Calculations on K$_{2}$LiMnH$_{6}$ (P$\bar{3}$m1) with r2SCAN meta-GGA yield a saturation magnetization of 0.17 T.